{"compound": "tetragonal Al1 Ba1 Pd1", "space_group": "P4/nmm", "method": "GGA-PBEsol", "ΔEf [eV per atom]": -0.59}
{"compound": "rhombohedral Cd3 Hg1 Mg2 Sc2", "space_group": "R3m", "method": "GGA-PBEsol", "ΔEf [eV per atom]": -0.35}
{"compound": "hexagonal B2 Sn1 Ti2", "space_group": "P-6m2", "method": "GGA-PBEsol", "ΔEf [eV per atom]": -0.85}
{"compound": "Li4BaCaPt4", "space_group": "P4/mmm", "method": "r2SCAN meta-GGA", "ΔEf [eV per atom]": -0.69}
{"compound": "monoclinic Cu1 Sc1 Te2", "space_group": "C2/m", "method": "HSE06+D3", "ΔEf [eV per atom]": -0.96}
{"compound": "Li3CrO3F", "space_group": "Pm-3m", "method": "r2SCAN+U", "ΔEf [eV per atom]": -2.35}
{"compound": "LiAgI2", "space_group": "I-42d", "method": "r2SCAN meta-GGA", "ΔEf [eV per atom]": -0.85}
{"compound": "triclinic Cl10 Pt1 Sc6", "space_group": "P-1", "method": "r2SCAN+rVV10", "ΔEf [eV per atom]": -2.07}
{"compound": "orthorhombic ordered ZnSe0.5S0.5", "space_group": "Cmmm", "method": "HSE06 hybrid DFT", "ΔEf [eV per atom]": -0.87}
{"compound": "KAu2P", "space_group": "P4/nmm", "method": "r2SCAN+rVV10", "ΔEf [eV per atom]": -0.41}
{"compound": "skutterudite RhAs3", "method": "r2SCAN meta-GGA", "ΔEf [eV per atom]": -0.49}
{"compound": "RbGeI3", "space_group": "R3c", "method": "r2SCAN meta-GGA", "ΔEf [eV per atom]": -0.88}